Calculated properties

adsorbate-free Ru(0001), surface Ru atom (bonded to 9 Ru, and to Si of the adsorbate; level with the adsorbate-free surface's top heavy atom) beside reacted SiCl4 (split into Cl3Si (on Ru) and Cl (on Ru)), 0.99 nm⁻² coverage by r²SCAN on r²SCAN+rVV10 geometries (remark: other products may be lower) → Bader charge of Ru (ground state) -0.31 e, Bader charge of Ru (with the core hole, counting its charge) -0.59 e